First-principles data

## interstitial H atom in the vicinity of the a-La2O3/a-SiO2 interface, 1.8 Å into the amorphous La2O3 from interface 2, bonded to 1 O at charge +1, bonded to 3 La at charge -1
TASK results
remark: one site in one model; a metastable level in HSE06; the H stays a proton, with its electrons on the stack's own atoms; not converged with the cell's size; the same calculation in HSE06 missed its lab check
transition level above valence band of amorphous La2O3 (0/-1): 0.86 eV

## an O vacancy near the interface of amorphous La2O3 on amorphous HfO2, 3.2 Å into the amorphous HfO2 from interface 1, at a site bonded to 4 Hf
TASK results
remark: one site in one model; a metastable level in HSE06; the same calculation in HSE06 missed its lab check
transition level above valence band of amorphous La2O3 (+1/0): 3.02 eV